{"compound": "4H-SiC", "system": "Pd on the Si site, 4H polytype, charge 0, spin 1, on the hexagonal site of Si, about Cs symmetry, nucleus: C with 4 Si at 1.87 to 1.89 Å, 4.79 Å from the atom with the most spin", "method": "DD-PBE0 on HSE06 geometries", "remark": "the ground state is unsure", "isotropic ¹³C hyperfine coupling constant [MHz]": 5.97, "dipolar part of the ¹³C hyperfine interaction, (A∥ − A_iso)/2 [MHz]": 1.26, "net spin within the atom's Voronoi cell [electrons]": 0.023}
{"compound": "C", "space_group": "Fd-3m", "system": "Ru on C's site, charge +1, spin 1/2, about D2d symmetry, nucleus: C with 4 C at 1.52 to 1.56 Å, 2.57 Å from the atom with the most spin, mean of 4 alike", "method": "r2SCAN on HSE06 geometries", "remark": "not a gapped ground state in this method; in a test radical the isotropic part was over 25% off the all-electron value", "isotropic ¹³C hyperfine coupling constant [MHz]": 19.9, "dipolar part of the ¹³C hyperfine interaction, (A∥ − A_iso)/2 [MHz]": 2.51}